formula & symmetry & functional & result \\
\hline
BaZn3Ge2 & C2/m & DFT-r2SCAN & single-crystal elastic constant C11 103 GPa; single-crystal elastic constant C12 34.1 GPa; single-crystal elastic constant C13 38.4 GPa; single-crystal elastic constant C22 93.7 GPa; single-crystal elastic constant C23 39.6 GPa; single-crystal elastic constant C33 87.1 GPa \\
YNiGe3 & Cmmm & DFT-r2SCAN & single-crystal elastic constant C11 194 GPa; single-crystal elastic constant C12 67.7 GPa; single-crystal elastic constant C13 48.7 GPa; single-crystal elastic constant C22 261 GPa; single-crystal elastic constant C23 50.8 GPa; single-crystal elastic constant C33 184 GPa \\
BaSrAuSi3 & Fmmm & DFT-r2SCAN & single-crystal elastic constant C44 31.7 GPa; single-crystal elastic constant C55 62.6 GPa; single-crystal elastic constant C66 39.5 GPa \\
Cu5(SeO3)4Cl2 & P21/c & DFT-r2SCAN & single-crystal elastic constant C11 89.1 GPa; single-crystal elastic constant C12 18.5 GPa; single-crystal elastic constant C13 37.8 GPa; single-crystal elastic constant C22 50.8 GPa; single-crystal elastic constant C23 22.5 GPa; single-crystal elastic constant C33 65.2 GPa \\
Mn2TeS6 & C2/m & r²SCAN+rVV10 & single-crystal elastic constant C44 29.9 GPa; single-crystal elastic constant C55 31.8 GPa; single-crystal elastic constant C66 24.9 GPa; single-crystal elastic constant C15 17.4 GPa; single-crystal elastic constant C25 7.0 GPa; single-crystal elastic constant C35 28.2 GPa \\
La2MgS4 & Pnma & r²SCAN+rVV10 & single-crystal elastic constant C44 17.8 GPa; single-crystal elastic constant C55 20.2 GPa; single-crystal elastic constant C66 20.9 GPa \\
LaRhPF & P4/nmm & DFT-r2SCAN & single-crystal elastic constant C11 221 GPa; single-crystal elastic constant C12 107 GPa; single-crystal elastic constant C13 88.2 GPa; single-crystal elastic constant C33 189 GPa; single-crystal elastic constant C44 76.2 GPa; single-crystal elastic constant C66 103 GPa \\
Ca4AsPO & I4mm & DFT-r2SCAN & single-crystal elastic constant C11 143 GPa; single-crystal elastic constant C12 22.7 GPa; single-crystal elastic constant C13 31.4 GPa; single-crystal elastic constant C33 114 GPa; single-crystal elastic constant C44 42.7 GPa; single-crystal elastic constant C66 43.0 GPa \\
AgCu(SeO4)2 & P-1 & DFT-r2SCAN & single-crystal elastic constant C24 22.1 GPa; single-crystal elastic constant C25 11.7 GPa; single-crystal elastic constant C26 12.2 GPa; single-crystal elastic constant C34 16.8 GPa; single-crystal elastic constant C35 14.7 GPa; single-crystal elastic constant C36 11.5 GPa \\
NbVW4Mo2 & P-4m2 & DFT-r2SCAN & single-crystal elastic constant C11 430 GPa; single-crystal elastic constant C12 225 GPa; single-crystal elastic constant C13 170 GPa; single-crystal elastic constant C33 482 GPa; single-crystal elastic constant C44 102 GPa; single-crystal elastic constant C66 156 GPa \\
Ta2Ni2GeSi & Pmc21 & DFT-r2SCAN & single-crystal elastic constant C11 327 GPa; single-crystal elastic constant C12 195 GPa; single-crystal elastic constant C13 184 GPa; single-crystal elastic constant C22 349 GPa; single-crystal elastic constant C23 125 GPa; single-crystal elastic constant C33 364 GPa \\
V2O5 & P2_1/c & r²SCAN+rVV10 & single-crystal elastic constant C44 32.1 GPa; single-crystal elastic constant C55 32.6 GPa; single-crystal elastic constant C66 45.2 GPa; single-crystal elastic constant C15 -5.6 GPa; single-crystal elastic constant C25 1.7 GPa; single-crystal elastic constant C35 13.8 GPa \\